DFT results

When NbIn2S2 (R3m) is calculated with optB88-vdW, the volume is 22.7 Å³/atom.

We ran r2SCAN+rVV10 on CdLuKPo3 (Cmcm) and found that its volume is 35.0 Å³/atom.

When GaYI (P-3m1) is calculated with r2SCAN+rVV10, the volume is 28.6 Å³/atom.

When WTa2B2 (P4/mbm) is calculated with DFT-r2SCAN, the volume is 12.2 Å³/atom.